Simulation summary

La5PdCu2 intermetallic (Fmmm, orthorhombic), neutral Cu-on-Pd antisite defect, 32-atom cell; DFT-PBEsol; density of states within about 0.4 eV of the Fermi energy 1.261 states/eV per atom
Ca3YHf2As6 (C2/m); hybrid DFT (HSE06); density of states within about 0.4 eV of the Fermi energy 0.225 states/eV per atom
scandium palladium telluride (ScPd5Te) (P4/mmm, tetragonal), substitutional Cl on the Te site, 1 in 4; r2SCAN+SOC; density of states within about 0.4 eV of the Fermi energy 0.374 states/eV per atom
purple plague (Al2Au) (Fm-3m, cubic), substitutional Hf on the Au site, 25% Hf; r2SCAN+rVV10 (remark: doubtful: the k-mesh, or the interpolation on it, may be too coarse); density of states within about 0.4 eV of the Fermi energy 0.375 states/eV per atom
CaFe4Al8 intermetallic (I4/mmm, tetragonal), neutral Fe monovacancy, 26-atom cell; DFT (r2SCAN); density of states within about 0.4 eV of the Fermi energy 0.469 states/eV per atom; spin polarization P close to the Fermi level -33.58 %; net spin magnetisation per cell 13.88 Bohr magnetons; max. atomic spin moment ms 2.299 Bohr magnetons
cobalt selenide (Co5Se8) (I-4m2, tetragonal), neutral H in an interstitial position, 26-atom cell; DFT-PBEsol; density of states within about 0.4 eV of the Fermi energy 0.562 states/eV per atom
calcium lanthanum yttrium telluride (Ca3LaY3Te8) (R-3m, rhombohedral), neutral Te-on-Ca antisite defect, 30-atom cell; DFT (r2SCAN) (remark: doubtful: the cell, or its vacuum, may be too small for this result); density of states within about 0.4 eV of the Fermi energy 0.247 states/eV per atom
Pu3Al intermetallic (P4mm, tetragonal), substitutional In on the Al site, 1 in 8; rVV10; density of states within about 0.4 eV of the Fermi energy 2.337 states/eV per atom; spin polarization P close to the Fermi level -0.61 %; net spin magnetisation per cell 0.199 Bohr magnetons; max. atomic spin moment ms 3.822 Bohr magnetons